First-principles data

reaction Ru(tmm)(CO)3* → Ru(tmm)(CO)2* + CO* on Al-terminated RuAl(100) precovered with 5.0 C2H5 per nm², 1.61 nm² cell, tmm: trimethylenemethane; rev-vdW-DF2 (remark: DFT didn't follow the whole path); length of the breaking Ru-C bond in the transition state 1.98 angstrom; absolute value of the transition-state imaginary frequency, frozen slab 75 1/cm; net adsorbate charge at the transition state from Bader analysis -2.31 e; zero-point energy contribution to the forward activation barrier -0.05 eV
elementary step Ru(acac)2(CO)₂* → Ru(acac)2(CO)* + CO* on Ru(101̄5) with 5.9 Al nm⁻² preadsorbed, 1.69 nm² cell, acac: acetylacetonate; rev-vdW-DF2; length of the breaking Ru-C bond in the transition state 2.96 angstrom; absolute value of the transition-state imaginary frequency, frozen slab 171 1/cm; net adsorbate charge at the transition state from Bader analysis -3.20 e; zero-point energy contribution to the forward activation barrier 0.00 eV